First-principles data

According to r2SCAN+rVV10//rev-vdW-DF2, the reaction hfac* → CF3CCHC(CF3)O* + O* on Al/Cu-terminated θ-CuAl2(101) (hfac: hexafluoroacetylacetonate) (remark: not checked against measurements; the surface itself rearranges) has a reaction energy (each species adsorbed separately) of -1.34 eV.
According to optB88-vdW//rev-vdW-DF2, the surface reaction AlH(CH$_3$)Cl_ads → AlHCl_ads + CH$_3$_ads on Ni$_2$Al$_3$(10$\bar{1}$1), Al termination (remark: this method puts whole depositions too far uphill) has a reaction energy (each species adsorbed separately) of 0.13 eV.